| compound | system | theory | remark | impurity segregation energy with respect to a substitutional lattice site in bulk WSi₂ (negative if bound) [eV] |
|---|---|---|---|---|
| P substituting for Si at the (114)[1-10] symmetric tilt grain boundary in C11b WSi2 | substituting for Si 1.9 Å from the boundary plane, one solute atom per 0.82 nm² | r²SCAN | not checked against measurements | -0.49 |